Q: What does transition-state theory on HSE06-D3(BJ)//r2SCAN+rVV10 with a CCSD(T) cluster correction give for the reaction O-H* + O-PO(OMe)2* → (O)2PO(OMe)* + MeOH (later ligand exchange; following O-H* + PO(OMe)3 → O-PO(OMe)2* + MeOH; the grafted P is bonded to one O of the surface) on amorphous SiO2 surface with 4.1 OH groups per square nanometer (1.45 nm² cell) (remark: r2SCAN+rVV10 missed its lab check on barriers; one patch of a glass that a learned potential made)?
A: The log10 of the first-order rate constant for barrier crossing in 1/s at 100 °C is -21.6, the log10 of the first-order rate constant for barrier crossing in 1/s at 200 °C is -14.7, the log10 of the first-order rate constant for barrier crossing in 1/s at 300 °C is -10.1 and the log10 of the first-order rate constant for barrier crossing in 1/s at 400 °C is -7.0.

Task: estimate the transition-state theory on r2SCAN+rVV10 result for the etch step (*Si)2(*SiH)Si(NH2) + HF(g) + HF(g) → (*Si)(*SiH)SiF(NH2) + *SiH + HF(g) (HF breaking the Si-Si back bond, with a second HF as the proton's relay) on Si(100)-(2×1), with one NH2 and one H on each dimer, and every NH2 on the same side of the row (1.18 nm² cell) (remark: this method missed its lab check on barriers; a higher saddle may lie on the way; a lower path may exist; the relay never takes the proton).
Answer: log10 of the rate constant in s⁻¹ for reaction from the adsorbed state at 25 °C -19.8, log10 of the rate constant in s⁻¹ for reaction from the adsorbed state at 250 °C -5.3 and log10 of the rate constant in s⁻¹ for reaction from the adsorbed state at 600 °C 2.6